HSE06 (relaxed in HSE06) run on self-trapped holes (a peroxide at charge +2) in amorphous Ga-Zn oxide (Ga:Zn = 5:1), Fermi level at the conduction band minimum, against the perfect film (remark: a learned potential made the glass; not checked against measurements, and a related check on crystals missed) finished: standard deviation over sites at the top of the valence band of the formation energy (charge +2) = 0.23 eV, standard deviation over sites at the top of the valence band of the formation energy (charge +1) = 0.29 eV